MoN (P63/mmc)
functional: PBEsol
electron-phonon resistivity at 300 K: 15 micro-ohm cm

Ca2Zr7O16 (R-3)
functional: r2SCAN
cell volume per atom: 12 Å^3/atom